First-principles data

formula  space group  system  experimental value  method  remark  result
orthorhombic PdPt3Mo2  #25  -1% isotropic strain within the (001) plane  -  PET-MAD-S 1.6 (machine-learned potential)  -  E_strain 4.532 meV/atom; average in-plane normal stress (+ tensile, − compressive) -4.870 GPa
tetragonal ordered Sc0.6Ga0.4N  #139  -2.4% isotropic strain within the (001) plane  -  PET-OMat-S+D3(BJ) (machine-learned potential)  -  average volume per atom 10 Å³ per atom
SnO  -  atomically thin sheet, isotropic in-plane strain of +1%  -  PET-OMAD-S (machine-learned potential)  -  E_strain 1.755 meV/atom; avg. in-plane σ2D (tension > 0) 0.761 N/m
orthorhombic Ta3As5  #47  -  -  SCAN  -  density of states within about 0.2 eV of the Fermi energy 0.531 states/eV per atom
monoclinic PdZrSe4  #10  -  -  WC  doubtful: it includes the strain energy of another functional's geometry  formation energy -0.7 eV per atom
high-temperature hexagonal CuCsCl3  -  -  -  GGA-PBE  -  spin polarisation near the Fermi level -98.53 %
tetragonal VCuKN2  #115  -  -  PET-OMat-S (machine-learned potential)  -  single-crystal elastic constant C11 160.1 GPa; single-crystal elastic constant C12 75.69 GPa; single-crystal elastic constant C13 24.22 GPa; single-crystal elastic constant C33 114.2 GPa; single-crystal elastic constant C44 -4.37 GPa
tetragonal HfSrO3  -  -  HfSrO3 (cubic perovskite, Pm-3m): band gap 6.1 eV  DFT-LDA  -  computed bandgap 4.1 eV